DFT results

Crystal & Space group & Case & Theory & Result \\
\hline
Ni2 Ru1 Si8 Ti1 & P2/m, no. 10 & 4 GPa & r2SCAN meta-GGA & longest distance from Ru to its first shell of neighbours 2.654 Å; change in volume -2.428 % \\
ruthenium(VIII) oxide (RuO$_4$) & C2/c, no. 15 & +1.5% biaxial strain parallel to (100) & r2SCAN+D3(BJ) & longest distance from Ru to its first shell of neighbours 1.689 Å; strain normal to the (100) plane -0.913 % \\